Simulation summary

Crystal  Case  Functional  Remark  net charge of the adsorbed species by Bader analysis [e]  ΔΦ$_{ads}$ [eV]  Harmonic ν$_{max}$ of the adsorbate [cm^-1]
CHOH adsorbed on the Mo(321) surface precovered with 3.0 × 10^14 (CH$_{3}$)$_{3}$CN/cm²  slab cell with a surface area of 1.67 nm²  rev-vdW-DF2  the layer rearranges into a lower form than its reference; the search may have missed a lower arrangement of the layer  -0.97  -0.10  3456
N$_{2}$H$_{4}$ on Ir(111) in the presence of preadsorbed acac (1.9 ligands/nm²)  1.61 nm² cell, acac: acetylacetonate  rev-vdW-DF2  -  0.23  -0.14  3359